DFT results

We ran LDA on a thin film exposing the (100) face of BiAu4Pd4 (~9 Å thick, indexed on the ordered crystal's axes, outermost Au replaced by Cd) and found that its work function φ is 4.53 eV.

We ran r2SCAN+SOC on the (110) surface of Y4RuCu3 (P4/mmm) (7.2 Å film) and found that its work function φ is 3.40 eV.

We ran r²SCAN on a (001) film of Au3Ag6In2 (about 10 Å thick (on the ordered crystal's own axes)) and found that its work function φ is 4.23 eV.

When the (11-20) face of rhombohedral MoNbTi2C4 (R-3m) (7.7 Å slab) is calculated with PBEsol, the work function φ is 3.95 eV.